Q: What does r2SCAN+rVV10 give for the ligand transfer F* + HBr → Br* + HF, which hands Br to a top Ca atom (originally bonded to 7 F) on CaF2(111) slab (1.52 nm² supercell) (remark: the saddle covers only a later part of the step)?
A: The bromine-calcium distance in the transition-state geometry, for the bond that forms is 2.94 angstrom, the hydrogen-fluorine distance in the transition-state geometry, for the bond that forms is 1.03 angstrom, the H-Br separation at the saddle point (bond broken in the reaction) is 1.82 angstrom, the F–Ca separation at the saddle point (shortest of 3 bonds broken in the reaction) is 2.35 angstrom, the length of the longest of 3 scissile F-Ca bonds in the transition-state geometry is 3.95 angstrom and the lower limit of the imaginary vibrational frequency at the transition state is 52 cm^-1.